First-principles data

1. Ga3AlAs3Sb (R3m): HSE06 hybrid DFT formation energy -0.41 eV per atom
2. InCu5P (P4/mmm): r2SCAN meta-GGA formation energy -0.03 eV per atom